First-principles data

## cubic strontium molybdate(IV) (space group No. 221)
r2SCAN results
ratio of the second-greatest to the greatest of the three principal plasma energies: 0.40
share of sunlight that a flat surface absorbs: 46 %
transmittance of daylight through a film 10 nm thick: 73 %
plasmonic quality −ε1/ε2 at 633 nm: 1.22
reflectance at 633 nm: 66 %
mean ε2 of the transitions between bands from 800 to 2500 nm: 7.0

## CaCd2Cu (space group No. 63)
r2SCAN results
phonon-limited resistivity at 300 K along the best direction in r2SCAN, with any correction for spin-orbit coupling: 12.06 μΩ cm

## (116)-oriented Hf2Pt3 surface (space group No. 139)
r2SCAN results
work function: 3.83 eV

## O6ScV2 (space group No. 4)
r2SCAN+U results
shear modulus: 73 GPa
Young's modulus: 190 GPa

## Ag2CaS4Sn (space group No. 121)
G0W0@r2SCAN results
complexity factor of the holes by G0W0: 2.5
hole mass by G0W0, in the lightest direction: 0.95 mₑ
hole mass by G0W0, in the heaviest direction: 1.14 mₑ
assured complexity factor of the holes by G0W0: 1.0
assured density-of-states mass of the holes by G0W0: 1.17 mₑ

## InMn2Pd4Sb (space group No. 123)
r2SCAN results
largest atomic moment: 4.24 μB
magnetisation: 0.79 T
size of the spin polarisation at Fermi level: 12 %

## chromium arsenide (CrAs) (space group No. 194)
r2SCAN+DMFT at 600 K with a fixed double counting, paramagnetic, with an assumed rate for phonons results
resistivity at 600 K by DMFT: 241 μΩ cm
Seebeck coefficient at 600 K by DMFT: -7.9 μV/K

## BaCdCuF7 (space group No. 14)
r2SCAN+U results
energy of formation: -2.69 eV per atom

## AsKMg (space group No. 129)
HSE06 results
net moment: 0.00 μB per atom

## Si4Y3Zn4 (space group No. 71)
anisotropic Eliashberg theory in r2SCAN results
superconducting temperature by anisotropic Eliashberg theory in r2SCAN, with any correction for spin-orbit coupling: 0.0 K

## Ba2Pt (space group No. 166)
r2SCAN results
resistivity at 300 K: 21.9 μΩ cm

## SrAu3Al4 (space group P4/mmm)
Eliashberg theory (on r2SCAN's linear response, with PBEsol's spin-orbit correction) results
Sommerfeld coefficient γ in r2SCAN, with any correction for spin-orbit coupling: 9.70 mJ/(mol K²)
superconducting temperature by anisotropic Eliashberg theory in r2SCAN, with any correction for spin-orbit coupling: 0.1 K
electron-phonon coupling λ: 0.38
superconducting temperature by isotropic Eliashberg theory: 0.1 K
London penetration depth without defects in r2SCAN, with any correction for spin-orbit coupling: 42 nm
coherence length without defects in r2SCAN, with any correction for spin-orbit coupling: 5888 nm

## (1-12)-oriented Ag6Au2Pd3 surface (space group No. 2)
r2SCAN results
surface energy: 1.06 J/m²

## Sb4Se3 (space group No. 166)
r2SCAN+rVV10 results
shear modulus: 21 GPa
Young's modulus: 52 GPa

## La3Pd4Zn7 (space group No. 71)
r2SCAN results
bulk modulus: 89 GPa

## Pr3SbTe2 (space group No. 71)
PBEsol results
shear modulus: 28 GPa
Young's modulus: 74 GPa

## AgGeInSe4 (space group No. 82)
G0W0@r2SCAN, with spin-orbit coupling where it matters, averaged at 300 K, over all directions results
mean electron mass by G0W0: 0.163 mₑ

## chalcopyrite lithium indium telluride (space group No. 122)
AMSET without the carriers' screening of phonons (r2SCAN's bands fitted to HSE06's, with spin-orbit coupling) results
mobility with 10¹⁹ electrons per cm³ at 600 K by AMSET: 27 cm²/(V s)

## CsCuO (space group No. 63)
r2SCAN+U results
shear modulus: 7 GPa
Young's modulus: 20 GPa

## (0001)-oriented Bi2S2Se surface (space group No. 166)
r2SCAN+rVV10 results
surface energy: 0.14 J/m²

## cesium silver bismuth chloride double perovskite
a fit to the RPA's screening (on r2SCAN's bands) results
inverse range of the screening: 1.19 Å⁻¹

## (11-2)-oriented Al3MgNi surface (space group No. 11), spin-paired calculation
r2SCAN results
work function: 4.15 eV

## LiRh3Tm2 (space group No. 164)
r2SCAN, for the best-conducting or the mean polarisation results
remark: above a zero of ε1 at 0.68 eV that is too damped to count
energy of the lowest plasmon for the best-conducting or the mean polarisation: 11.58 eV

## BeCd3Te4 (space group No. 215)
Boltzmann equation in r2SCAN results
share of the lattice thermal conductivity that is tunnelling between modes at 300 K by the Boltzmann equation in r2SCAN: 1.99 %
ratio of the best direction's lattice thermal conductivity to the worst's at 300 K by the Boltzmann equation in r2SCAN: 1.00
lattice thermal conductivity in its worst direction at 300 K by the Boltzmann equation in r2SCAN: 4.69 W/(m K)
mean width of the phonons, as a share of their frequency, at 300 K by the Boltzmann equation in r2SCAN: 1.18 %
mean lattice thermal conductivity in r2SCAN at 300 K: 4.69 W/(m K)